DFT results

one S atom on free-standing graphene with a single C vacancy whose 3 rim atoms are replaced by N, as landed by HSE06-D3(BJ) on r2SCAN+rVV10 geometries => total m_spin 1 μ_B
V_Si near the interface of coherently strained Si on Si₀.₇₅Ge₀.₂₅(001), d = 7.4 Å into Si from interface 1, 4 bonded Si neighbours by HSE (remark: one site in one model) => net magnetic moment (spin only) in charge state +2 0.00 μ_B, minimum Si–Si distance across the vacancy (q = +2) 3.95 Å
N dangling bond plus added F (two Si back-bonds) near the Si₃N₄/GaN polar-face interfaces, 2.5 Å from the N-face GaN (000-1) interface (interface 2) into the amorphous Si₃N₄ by HSE (remark: one site in one model; the passivant doesn't stay bonded at the defect; the defect moves or rebonds away from this site) => net magnetic moment (spin only) in charge state 0 0.00 μ_B, nearest-neighbor distance of the F atom, to Si, charge state 0 1.590 Å, net atomic charge on the F atom from IAO population analysis, charge state 0 -0.52 e
single nitrogen vacancy near the interface of fully strained Al₀.₅Ga₀.₅N on (0001)-oriented GaN, Al₀.₅Ga₀.₅N side, 4.1 Å from interface 2, adjacent GaN (000-1) with N polarity, 2 Al + 2 Ga bonded site by HSE (remark: one site in one model) => net magnetic moment (spin only) in charge state +2 1 μ_B, minimum Ga–Ga distance across the vacancy (q = +2) 3.56 Å, Hirshfeld spin on the main spin-bearing atom, Ga, q = +2 0.17 μ_B
Ag_ad on free-standing ML InSe by HSE (remark: such sites, shapes and spins missed their lab check) => total magnetic moment (spin only) in charge state +1 0.0 μ_B, nearest-neighbor Ag–Se distance in charge state +1 2.74 Å, Ag atom height h relative to the outer atomic plane of the sheet at charge +1 1.48 Å, atomic charge of Ag by Bader partitioning, total charge +1 0.48 e, total magnetic moment (spin only) in charge state 0 1 μ_B, nearest-neighbor Ag–Se distance in charge state 0 2.80 Å
interface-adjacent O vacancy for o-HfO₂(100) on a-Al₂O₃, site 0.1 Å inside orthorhombic HfO₂, counted from interface 2, coordinated to 1 Al and 2 Hf by HSE (remark: one site in one model) => net magnetic moment (spin only) in charge state -2 0.00 μ_B, min. Al-Hf distance across vacancy (charge state -2) 3.06 Å
near-interface oxygen vacancy in the a-Al₂O₃/SnO(001) stack, d = 6.1 Å from interface 2 into a-Al₂O₃, local coordination 3 × Al by HSE06+D3(BJ) (remark: one site in one model) => net magnetic moment (spin only) in charge state +1 1 μ_B, minimum Al–Al distance across the vacancy (q = +1) 3.35 Å, Hirshfeld spin on the main spin-bearing atom, Al, q = +1 0.39 μ_B
vacant Ga site near the interface of pseudomorphic Al₀.₂₅Ga₀.₇₅N on GaN(0001), 3.5 Å into the Al₀.₂₅Ga₀.₇₅N from interface 2, the N-face (000-1) of GaN against Al₀.₂₅Ga₀.₇₅N, site bonded to 4 N by HSE (remark: one site in one model; the defect moves or rebonds away from this site) => net magnetic moment (spin only) in charge state +4 1 μ_B, minimum N–N distance across the vacancy (q = +4) 1.26 Å, Hirshfeld spin on the main spin-bearing atom, N, q = +4 0.75 μ_B
near-interface oxygen vacancy in a-La₂O₃/a-SiO₂, d = 4.9 Å from interface 1 into a-La₂O₃, local coordination 4 × La by HSE (remark: one site in one model) => net magnetic moment (spin only) in charge state -2 0.00 μ_B, minimum La–La distance across the vacancy (q = -2) 4.63 Å, Hirshfeld spin on the main spin-bearing atom, La, q = -2 0.07 μ_B
interstitial C near the interface of Al2O3 on 4H-SiC(0001), 4.4 Å into the amorphous Al2O3 from interface 2, the C face, (000-1), of 4H-SiC against Al2O3, bonded to 1 Al + 2 O at charge +2, bonded to 3 Al + 1 O at charge -2 by HSE (remark: one site in one model) => net magnetic moment (spin only) in charge state +2 0.00 μ_B, nearest-neighbor distance of the C atom, to O, charge state +2 1.256 Å, net atomic charge on the C atom from IAO population analysis, charge state +2 0.31 e
interstitial Si near the interface of SiO2 on Si(001) (model 3), d = 1.0 Å from interface 1 into a-SiO₂, bonding: 3 O (q = +2), 1 H + 3 Si (q = 0) by HSE (remark: one site in one model) => net magnetic moment (spin only) in charge state +2 0.00 μ_B, nearest-neighbor distance of the Si atom, to O, charge state +2 1.852 Å, net atomic charge on the Si atom from IAO population analysis, charge state +2 0.93 e
Zr on Si's site near the interface of Hf0.5Zr0.5O2/SiO2 on Si(001), 2.5 Å into the amorphous SiO2 from interface 4, the lower (001) face of Si against SiO2, at a site bonded to 4 O by HSE (remark: one site in one model) => net magnetic moment (spin only) in charge state 0 0.00 μ_B, nearest-neighbor distance of the Zr atom, to O, charge state 0 1.913 Å, net atomic charge on the Zr atom from IAO population analysis, charge state 0 1.65 e
one N atom on free-standing graphene with a divacancy whose 4 rim atoms each carry one H, as landed by RPBE-D3(0) on r2SCAN+rVV10 geometries (remark: an electronic state is unsure) => total m_spin 0.99 μ_B, μ_anti,max (PAW sphere) 0.12 μ_B, largest local magnetic moment (magnitude, within the PAW sphere) 0.43 μ_B
one Cl atom on free-standing single-layer 1H-MoS₂ bearing one top-face O-for-S substitution, site reached from the underside by RPBE-D3(0) on r2SCAN+rVV10 geometries => total m_spin 1 μ_B
interstitial O near the interface of amorphous HfO2 on amorphous InGaZnO4, 1.6 Å into the amorphous InGaZnO4 from interface 1, bonded to 1 In + 1 O + 1 Zn at charge 0, bonded to 1 Hf + 1 In + 1 Zn at charge -2 by HSE (remark: one site in one model) => net magnetic moment (spin only) in charge state -2 0.00 μ_B, nearest-neighbor distance of the O atom, to Zn, charge state -2 2.029 Å, net atomic charge on the O atom from IAO population analysis, charge state -2 -0.95 e
H-decorated C_Si near the interface of SiO₂ on 4H-SiC(11-20), d = 2.3 Å into 4H-SiC from interface 1 by HSE (remark: one site in one model; its depth differs with its charge) => net magnetic moment (spin only) in charge state +1 0.00 μ_B
O vacancy with added H and F near the interface of monoclinic HfO2(001) on amorphous SiO2, within monoclinic HfO₂, 0.2 Å away from interface no. 1 by HSE (remark: one site in one model) => net magnetic moment (spin only) in charge state 0 0.00 μ_B
regular As-As bond with added NH near the interface of Al2O3 on As-terminated In0.5Ga0.5As(001), 1.2 Å inside the In₀.₅Ga₀.₅As from interface 1, where its top As-terminated (001) surface meets Al₂O₃ by HSE (remark: one site in one model) => net magnetic moment (spin only) in charge state +1 1 μ_B, Hirshfeld spin on the main spin-bearing atom, As, q = +1 0.50 μ_B
a Ge vacancy near the interface of SiO2 on Si0.5Ge0.5(001) strained to Si, 4.9 Å into the Si0.5Ge0.5 from interface 2, at a site bonded to 2 Ge + 2 Si by HSE (remark: one site in one model; the defect moves or rebonds away from this site) => net magnetic moment (spin only) in charge state -2 0.00 μ_B, min. Si-Ge distance across vacancy (charge state -2) 2.43 Å
oxygen vacancy with an added hydrogen atom near the interface of amorphous Al₂O₃ deposited on β-Ga₂O₃(-201), depth 6.0 Å in β-Ga₂O₃ (from interface 1) by HSE (remark: one site in one model; the passivant doesn't stay bonded at the defect; its depth differs with its charge) => net magnetic moment (spin only) in charge state +3 0.00 μ_B, nearest-neighbor distance of the H atom, to O, charge state +3 0.977 Å, net atomic charge on the H atom from IAO population analysis, charge state +3 0.39 e
a Ga vacancy near the interface of SiO2 on GaN(1-100), 4.3 Å into the GaN from interface 2, at a site bonded to 4 N by HSE (remark: one site in one model; the defect moves or rebonds away from this site) => net magnetic moment (spin only) in charge state +3 0.00 μ_B, minimum N–N distance across the vacancy (q = +3) 1.11 Å
Ga-on-As substitution close to the HfO₂/GaAs(110) heterointerface, d = 3.1 Å from interface 1 on the GaAs side, upper GaAs (110) face contacting HfO₂, 4×Ga coordination by HSE (remark: one site in one model) => net magnetic moment (spin only) in charge state +1 1 μ_B, nearest-neighbour distance of the Ga atom (Ga–Ga), q = +1 2.458 Å, net atomic charge on the Ga atom from IAO population analysis, charge state +1 0.09 e, Hirshfeld spin on the main spin-bearing atom, Ga, q = +1 0.24 μ_B
Ga dangling bond (backed by two As and one O) with added F near the interface of Al2O3 on Ga-terminated GaAs(001), 0.5 Å from interface 2 on the GaAs side, bottom cation-terminated GaAs(001) surface in contact with Al₂O₃ by HSE (remark: one site in one model) => net magnetic moment (spin only) in charge state 0 0.00 μ_B, nearest-neighbor distance of the F atom, to Ga, charge state 0 1.802 Å, net atomic charge on the F atom from IAO population analysis, charge state 0 -0.54 e
one F atom on free-standing graphene with a four-atom hole (one C and its three neighbours) whose 6 rim atoms each carry one H, as landed by RPBE-D3(0) on r2SCAN+rVV10 geometries => total m_spin 1 μ_B
an O vacancy with added H near the interface of amorphous SiO2 on monolayer MoS2, 1.8 Å into the amorphous SiO2 from interface 1 by HSE06+D3(BJ) (remark: one site in one model) => net magnetic moment (spin only) in charge state +1 0.00 μ_B, nearest-neighbor distance of the H atom, to Si, charge state +1 1.468 Å, net atomic charge on the H atom from IAO population analysis, charge state +1 -0.17 e
single P atom on free-standing single-layer 1H-WS₂ with a monovacancy in the upper S plane, landing site when arriving from above by HSE06-D3(BJ) on r2SCAN+rVV10 geometries => total m_spin 1 μ_B, calculated electronic bandgap at the Gamma point (periodic sheet, 80 atoms) 0.44 eV
O vacancy decorated with SH near the interface of amorphous SiO₂ on amorphous InGaZnO₄, in the amorphous InGaZnO₄, 0.8 Å away from interface 1 by HSE (remark: one site in one model; the passivant doesn't stay bonded at the defect) => net magnetic moment (spin only) in charge state +2 1 μ_B, Hirshfeld spin on the main spin-bearing atom, S, q = +2 0.57 μ_B
O vacancy with added N near the amorphous Al₂O₃/amorphous InGaZn₄O₇ interface, in the amorphous InGaZn₄O₇, 2.2 Å away from interface 1 by HSE (remark: one site in one model; the defect moves or rebonds away from this site) => net magnetic moment (spin only) in charge state +5 0.00 μ_B, nearest-neighbor distance of the N atom, to O, charge state +5 1.232 Å, net atomic charge on the N atom from IAO population analysis, charge state +5 0.25 e
interstitial In atom in the vicinity of the a-Al₂O₃/a-InGa₃Zn₂O₈ interface, 5.7 Å into the amorphous InGa3Zn2O8 from interface 2, bonded to 6 O at charge +3, bonded to 1 In + 3 O at charge +1 by HSE (remark: one site in one model) => net magnetic moment (spin only) in charge state +2 1 μ_B, nearest-neighbor distance of the In atom, to O, charge state +2 2.143 Å, net atomic charge on the In atom from IAO population analysis, charge state +2 0.98 e, Hirshfeld spin on the main spin-bearing atom, In, q = +2 0.27 μ_B
an O vacancy with added 2 H near the interface of orthorhombic Hf0.5Zr0.5O2(100) on amorphous SiO2, 5.7 Å into the amorphous SiO2 from interface 1 by HSE (remark: one site in one model; the passivant doesn't stay bonded at the defect) => net magnetic moment (spin only) in charge state +3 1 μ_B, Hirshfeld spin on the main spin-bearing atom, Si, q = +3 0.68 μ_B
O vacancy with added N near the amorphous Al₂O₃/amorphous InGaZnO₄ interface, in the amorphous InGaZnO₄, 1.6 Å away from interface 2 by HSE (remark: one site in one model) => net magnetic moment (spin only) in charge state +5 0.00 μ_B, nearest-neighbor distance of the N atom, to O, charge state +5 1.218 Å, net atomic charge on the N atom from IAO population analysis, charge state +5 0.21 e
As_Si substitution at a Si dangling-bond site with two N and one O neighbours, near the Si₄O₅N₂/Si(001) interface, in the amorphous Si₄O₅N₂, 1.9 Å away from interface 1 by HSE (remark: one site in one model) => net magnetic moment (spin only) in charge state 0 0.00 μ_B, nearest-neighbor distance of the As atom, to O, charge state 0 1.766 Å, net atomic charge on the As atom from IAO population analysis, charge state 0 1.14 e